formula  symmetry  system  functional  remark  result
monoclinic Lu$_{2}$O$_{7}$Si$_{2}$(010) surface  P2$_{1}$/c  film thickness 15.9 Å  PBEsol+D3  doubtful: it includes the strain energy of another functional's geometry  surface energy 1.48 J/m2
rhombohedral I$_{6}$Li$_{2}$Se  R$\bar{3}$  2D sheet, 1 monolayer  PBEsol+D3(BJ)  -  electron affinity 4.43 eV
monoclinic Ge$_{3}$Mo$_{4}$V  C2/c  neutral Va$_\text{Mo}$, supercell size: 32 atoms, reference: pure elements  PBEsol  -  formation energy 1.38 eV
orthorhombic HfScZr$_{2}$  Pnma  Ti$_\text{Zr}$ (site 2 of 2), sublattice concentration 1/16  HSE06  -  density of states within about 0.4 eV of the Fermi level 0.652 states/eV per atom
VSb2Se4  P-1  -  rVV10  -  density of states within about 0.4 eV of the Fermi level 0.473 states/eV per atom; spin polarisation near the Fermi level 66.04 %; largest spin moment on one atom 2.491 μB
monoclinic AlGa$_{2}$Ni  P2$_{1}$/m  -  r²SCAN-L  -  density of states within about 0.4 eV of the Fermi level 0.266 states/eV per atom
α-Sn  Fd$\bar{3}$m  Na$_\text{Sn}$, sublattice concentration 1/32  AM05  -  density of states within about 0.4 eV of the Fermi level 0.241 states/eV per atom
PtAuAg2  C2/m  (010) surface, 5.6 Å film  PBEsol  -  surface energy 1.47 J/m2
hexagonal In$_{3}$Ti$_{5}$  P6$_{3}$/mcm  Al$_\text{In}$, sublattice concentration 1/12  HSE06  -  density of states within about 0.4 eV of the Fermi level 0.765 states/eV per atom
Lu2ZrO5  Cmcm  (001) surface, 16.1 Å film  mBEEF  -  ionization energy 4.99 eV
monoclinic CuO$_{3}$S  C2/m  neutral Va$_\text{Cu}$, calculated in a cell of 30 atoms  HSE03  -  calculated widest gap near the Fermi level 2.211 eV; calculated gap between filled and empty levels 0.594 eV; net spin moment of the cell 1 μB; largest spin moment on one atom 0.732 μB
monoclinic Ca$_{2}$Cu$_{9}$Sc  C2/m  -  MACE-MPA-0 (machine-learned potential)  -  formation energy -0.11 eV/atom
orthorhombic Br$_{5}$Fr$_{4}$Rb  Immm  -  r2SCAN  -  formation energy -2.04 eV/atom
cubic F$_{6}$FeLa(001) surface  Fm$\bar{3}$m  film thickness 4.3 Å  r2SCAN  -  ionization energy 6.63 eV
orthorhombic Ba$_{2}$CuO$_{3}$(100) surface  Immm  film thickness 9.4 Å  r2SCAN  -  work function 2.70 eV
tetragonal BaBiCa$_{2}$PbSSb  I4mm  -  rSCAN  -  mean electron effective mass 0.32 m_e